Calculated properties

## karrooite (magnesium dititanate), (100) surface
PBEsol results
specific surface energy: 0.9 J/m²

## Mg10Sb2Te7 (space group R-3m)
r2SCAN+rVV10 results
formation energy from the elements: -0.8 eV atom⁻¹

## BiF3 (space group Pnma)
HSE06 results
calculated Eg: 6.2 eV

## MnCo2NiAl4 (space group R-3m), neutral missing Mn atom (VMn)
r²SCAN results
vacancy-induced change in total magnetic moment: -5.49 μ_B